| Compound | Space group | Case | Theory | Remark | Formation energy E_f [eV] |
|---|---|---|---|---|---|
| BiGaO3 | Pnma | neutral Ga-on-Bi antisite, 40-atom cell, from the pure elements | DFT-r2SCAN | - | -0.69 |
| trigonal TlSbTeO6 | P312, #149 | point defect Vac(O)[0], pure-element reservoirs, 27-atom supercell | DFT-r2SCAN | doubtful | 2.83 |